PBE+D3(BJ) predicts that MoCrO₅S in Pm, #6 (remark: doubtful) has a me* of 3.85 m_e.
PBEsol predicts that Ga3Al2P5 in Cm (remark: doubtful) has a me* of 0.35 m_e.
PBEsol predicts that Tl₃AsSe₂S in Cm, #8 has a me* of 0.30 m_e.
r2SCAN gives Cd₉Zn₂HgS₁₂ in Cm, #8 a me* of 0.16 m_e.
r2SCAN gives K₅BaSrSb₃ in I-4m2, #119 a me* of 0.21 m_e.
PBE predicts that Al₂InGaP₄ in P-42m, #111 has a me* of 0.20 m_e.
SCAN gives Cs3RbH4 in Pm-3m a me* of 0.48 m_e.
PBEsol predicts that Sc3InGa2N6 in P3m1 has a me* of 0.27 m_e.
PBEsol predicts that Al₅GaN₄AsP in P3, #143 has a me* of 0.19 m_e.
PBE+D3(BJ) predicts that a two-dimensional (2D) nanosheet of berndtite (SnS₂) in P-3m1, #164 (3 layers thick) has a me* of 0.39 m_e.
PBE gives a two-dimensional (2D) nanosheet of W₂Se₃Te a me* of 0.38 m_e.
PBE+D3(BJ) predicts that a two-dimensional (2D) nanosheet of MnS₂ in P-1, #2 (2 layers thick) (remark: doubtful) has a me* of 3.91 m_e.
LDA predicts that Sc₂AlN₃ in Cmcm, #63 (remark: doubtful: the gap is so narrow that the bands may be inverted) has a me* of 0.22 m_e.
PBE gives YInGa₂Al₄O₁₂ in R3, #146 a me* of 0.32 m_e.
PBEsol+U gives TiC₂O₆ in C222, #21 a me* of 2.12 m_e.
revTPSS gives Ge₃N₄ in I-43d, #220 a me* of 0.20 m_e.
PBEsol predicts that a two-dimensional (2D) nanosheet of HfPtS₄ in P2/m, #10 (2 layers thick) (remark: doubtful: the cells may differ in a second way, such as a distortion that only some of them made, so their differences needn't come from the stated change) has a me* of 0.42 m_e.
vdW-DF-C09 predicts that a two-dimensional (2D) nanosheet of In₂SeS in P3m1, #156 (4 layers thick) has a me* of 0.16 m_e.
PBEsol gives Mg₄Cd₄S₄Te₃Se in Imm2, #44 a me* of 0.16 m_e.
PBEsol predicts that a two-dimensional (2D) nanosheet of r-BN in R3m, #160 (thickness 1 layer) has a me* of 0.88 m_e.
PBE predicts that LiAlS₂ in R3m, #160 has a me* of 0.27 m_e.
PBEsol gives CsRbO in F-43m, #216 a me* of 0.33 m_e.
PBEsol gives a two-dimensional (2D) nanosheet of Ga₈Se₅Te₂S a me* of 0.18 m_e.
PBEsol predicts that Al₂InGa₂Sb₅ in C2, #5 has a me* of 0.03 m_e.
r2SCAN predicts that MgZn₅Al₄N₈ in C2, #5 has a me* of 0.29 m_e.
r2SCAN+D4 predicts that a two-dimensional (2D) nanosheet of Bi₂Te₂S in R-3m, #166 (3 layers thick) has a me* of 0.09 m_e.
optB88-vdW predicts that Sn₄S₇Se in Pm, #6 (remark: doubtful) has a me* of 0.36 m_e.
GLLB-SC gives SnPtSSe₃ in C2/m, #12 (remark: doubtful) a me* of 0.72 m_e.
PBE predicts that La₂AlGaO₆ in R-3, #148 (remark: doubtful) has a me* of 2.02 m_e.
LDA predicts that Cs₅RbAu₂Ge₈ in Pm, #6 has a me* of 1.07 m_e.
PBE gives Al₈PAs₇ in Cm, #8 (remark: doubtful) a me* of 0.33 m_e.
GLLB-SC predicts that a two-dimensional (2D) nanosheet of α-HgI₂ (3 layers thick) has a me* of 0.27 m_e.